At the DFT-PBE level, Ni2FeSn (space group Fm-3m) shows a largest atomic magnetic moment of 2.88 μB, a spontaneous magnetization of 0.71 T, a modulus of the electron spin polarization P(E_F) of 32 % and a FM stabilisation energy against the most favourable competing order of 50 meV per magnetic atom.